DFT results

the reaction Ir(C2H4)2(Cp)* → Ir(C2H4)2* + (Cp)* on Ir(211) precovered with 1.6 (Cp) per nm², 1.82 nm² cell | harmonic transition-state theory on r²SCAN+rVV10//rev-vdW-DF2 (remark: the same calculation in rev-vdW-DF2 missed its lab check on clean surfaces' barriers; an adsorbate's ring lies on the surface, and has nearly left its metal; the barrier may be too high, as the path starts above the reactants' lowest state; the saddle has no imaginary mode on a rigid slab; may be too fast, as any rise to the separated fragments isn't counted) | log₁₀ of the forward rate constant kf (s⁻¹) at 200 °C: 11.1 | log₁₀ of the forward rate constant kf (s⁻¹) at 300 °C: 11.4 | log₁₀ of the forward rate constant kf (s⁻¹) at 400 °C: 11.7
the reaction CH3CH2I* → C2H5* + I* on Mo(110) precovered with 3.6 PF3 per nm², 1.12 nm² cell | harmonic transition-state theory on RPBE//rev-vdW-DF2 (remark: further bonds break past the saddle) | log₁₀ of the forward rate constant kf (s⁻¹) at 200 °C: 11.2 | log₁₀ of the forward rate constant kf (s⁻¹) at 300 °C: 11.4 | log₁₀ of the forward rate constant kf (s⁻¹) at 400 °C: 11.6 | base-10 logarithm of the per-site reverse rate constant in s⁻¹ at 300 °C and unit coverages: -4.3
*RhCl(CO)2 → *Rh(CO)2 + *Cl on Rh(211) predosed with chlorine to 5.6 atoms nm⁻², lateral cell area: 1.07 nm² | harmonic transition-state theory on rev-vdW-DF2 (remark: this method missed its lab check on clean surfaces' barriers; the layer rearranges into a higher form than its reference, and a lower one may exist; no saddle, and the path may rise further; may be too fast, as any rise to the separated fragments isn't counted) | log₁₀ of the forward rate constant kf (s⁻¹) at 200 °C: 9.5 | log₁₀ of the forward rate constant kf (s⁻¹) at 300 °C: 10.0 | log₁₀ of the forward rate constant kf (s⁻¹) at 400 °C: 10.4
the reaction RuO(cymene)* → RuO* + cymene* on Ru(10-15), cymene: p-cymene | harmonic transition-state theory on RPBE//rev-vdW-DF2 (remark: a bond is so stretched that an adsorbate may be little more than its pieces) | log₁₀ of the forward rate constant kf (s⁻¹) at 200 °C: 12.0 | log₁₀ of the forward rate constant kf (s⁻¹) at 300 °C: 12.1 | log₁₀ of the forward rate constant kf (s⁻¹) at 400 °C: 12.2